- trigonal titanium disilicide (TiSi2) in No. 153, Ag-on-Ti substitution, substituted fraction x = 1/9: HSE03 DOS near E_F (about ±0.4 eV) 0.303 states/eV per atom
- orthorhombic tin sesquiselenide (Sn2Se3) in No. 62, (001) surface, 7.1 Å thick: DFT-HSE06 theoretical direct band gap 1.430 eV
- orthorhombic AgAuSr in No. 62: DFT-r2SCAN DOS near E_F (about ±0.4 eV) 0.321 states/eV per atom
- monoclinic N6YZr5 in No. 12, neutral Zr vacancy (site 3 of 3), simulation box of 36 atoms: r2SCAN+rVV10 DOS near E_F (about ±0.4 eV) 0.240 states/eV per atom
- orthorhombic ordered Si0.5Ge0.25Sn0.25 in No. 24, neutral Si-on-Sn antisite, simulation box of 32 atoms: DFT-HSE06 theoretical max. energy gap near E_F 0.827 eV, theoretical HOMO-LUMO energy gap ΔE_HL 0.827 eV
- MgZrSi2O7 in C2, neutral H interstitial, 33-atom cell: DFT-HSE06 theoretical max. energy gap near E_F 4.811 eV, theoretical HOMO-LUMO energy gap ΔE_HL 1.591 eV, total spin magnetic moment of the cell 1 Bohr magnetons, maximum local spin moment 0.690 Bohr magnetons
- monoclinic Al3AsBiGaP2 in No. 8: DFT-HSE06 G_VRH 42.04 GPa, Hill-averaged Young's modulus 105.5 GPa, ΔE_mix vs. R3m GaAl3P3Bi and R3m GaAl3As3Bi 2.766 meV per atom, ν_VRH 0.255, polycrystalline longitudinal sound velocity 5.405 km/s, transverse elastic wave velocity in the polycrystal 3.102 km/s
- TiWCoPt in Pmmm, Ta substituting for Ti, 1 in 8: DFT (LDA) (remark: doubtful: it includes the strain energy of another functional's geometry) substitution energy E_sub 0.33 eV
- tetragonal platinum monosulfide (PtS) in No. 84, Mo-on-Pt substitution (site 3 of 3), substituted fraction x = 1/16: DFT-r2SCAN total spin magnetic moment of the cell 3.926 Bohr magnetons, maximum local spin moment 2.512 Bohr magnetons
- Au3In4Bi3 in P3m1: DFT-r2SCAN theoretical energy gap 0.00 eV
- (11-20)-oriented rhombohedral AtBaBiSr surface in No. 160, 7.5 Å thick: rMS-RPBEl ionization energy 3.11 eV
- Y2NiGe in P21/m, (010) surface, 6.1 Å film: DFT-PBEsol DOS near E_F (about ±0.2 eV) 0.634 states/eV per atom
- (110)-oriented Heusler InPd2Zr surface, 6.9 Å thick: MS-PBEl (remark: doubtful: it includes the strain energy of another functional's geometry) surface energy 1.36 J m⁻²
- (110)-oriented tetragonal PdS8Ti4 surface in No. 119, 9.9 Å thick: r2SCAN+SOC (remark: doubtful: it includes the strain energy of another functional's geometry) surface energy 0.36 J m⁻²
- Br6Ca2Mn, neutral Br vacancy (next to 3 Ca) in a sheet, 27-atom supercell, referenced to the pure elements: r2SCAN+rVV10 (remark: doubtful: it includes the strain energy of another functional's geometry) defect formation energy 5.08 eV
- KRh2P2 in I4/mmm, (101) surface, 11.1 Å film: DFT-PBEsol DOS near E_F (about ±0.2 eV) 0.491 states/eV per atom